- clean TiN(111), Ti-terminated, etch step HF(g) → F (on 3 Ti) + H (on 3 Ti) (HF breaking its H-F bond), cell area 0.93 nm²: rev-vdW-DF2//r²SCAN+rVV10 (remark: not checked against measurements; its electronic state is in doubt; r2SCAN+rVV10's magnetism here may be an artefact) adsorption energy before reaction (negative if bound) -0.47 eV, ΔE<sub>rxn</sub> (separated reactants → product) -3.62 eV
- fluorinated (111) surface of cubic bixbyite In<sub>2</sub>O<sub>3</sub>, 3.4 F atoms/nm², ligand transfer F* + AlCl(CH3)2 → CH3* + AlFCl(CH3), which hands CH3 to a top In atom (originally bonded to 3 O and 3 F; already with 2 CH3 in place of as many F; already 2.7 Å from its original site), cell area 1.78 nm²: RPBE//r²SCAN+rVV10 (remark: not checked against measurements; the reagent may bind far more strongly at the surface's O) adsorption energy before reaction (negative if bound) -1.22 eV
- Si(001)-(2×1):H surface with SB steps of the rebonded type, bare only at the reaction site, reaction SbH3(g) → SbH2* + H* (dissociative adsorption) at the two atoms of the upper terrace's last dimer (bare Si and bare Si), surface supercell of 4.73 nm²: HSE06-D3(BJ)//r²SCAN+rVV10 with a ωB97M-V cluster correction (remark: not checked against measurements) adsorption energy before reaction (negative if bound) -0.36 eV, reaction energy ΔE, separated reactants → product -2.76 eV
- (101)-oriented alpha-cristobalite SiO<sub>2</sub> with a silanol number of 4.9 OH/nm2 (all single silanols), reaction O-H* + POCl3 → O-POCl2* + HCl (first ligand exchange), simulation cell of area 1.63 nm²: HSE06-D3(BJ)//r²SCAN+rVV10 (remark: not checked against measurements) reactant adsorption energy (negative if bound) -0.74 eV, reaction energy after byproduct desorption, relative to the separated reactants -0.99 eV, reaction energy from isolated reactants to adsorbed products (before desorption) -1.35 eV, desorption energy of the gas-phase product 0.36 eV